First-principles data

| Compound | Symmetry | Theory | Result |
|---|---|---|---|
| Mn5Fe7Co2Ge2 | Pm | r2SCAN | mean distance from Fe to its 8 nearest neighbours 2.502 Å; mean distance from Mn to its 8 nearest neighbours 2.505 Å |
| Mn6Fe3Co2Ge | Cmmm | PBEsol | mean distance from Fe to its 8 nearest neighbours 2.444 Å |
| MnFe5CoGe | Pm | r2SCAN | mean distance from Fe to its 8 nearest neighbours 2.491 Å; mean distance from Mn to its 8 nearest neighbours 2.523 Å |
| Fe4RuCo4Ni | Pm | PBEsol | mean distance from Fe to its 8 nearest neighbours 2.429 Å; mean distance from Ru to its 8 nearest neighbours 2.547 Å |